uncovered Mo(110) vs. NH<sub>2</sub>/NH-terminated amorphous Si<sub>3</sub>N<sub>4</sub> (4.3 and 4.3 per nm² respectively), initial uptake of bis(acetylacetonato)dioxomolybdenum with no inhibitor, at 10 Pa precursor; transition-state theory on rev-vdW-DF2//r2SCAN+rVV10 (no better than guessing on published processes) (remark: this method missed its lab check on sticking probabilities; first steps on ideal surfaces, not a film's selectivity; one patch of a glass that a learned potential made; the slab has a lower form; this approach missed its lab check on selectivity; uptake on Mo(110) may be too high; uptake on Si3N4 may be too low); log10 of the uptake rate on Mo(110) over that on Si3N4 (150 °C) 3.0; log10 of the uptake rate on Mo(110) over that on Si3N4 (250 °C) 3.8; log10 of the uptake rate on Mo(110) over that on Si3N4 (350 °C) 4.2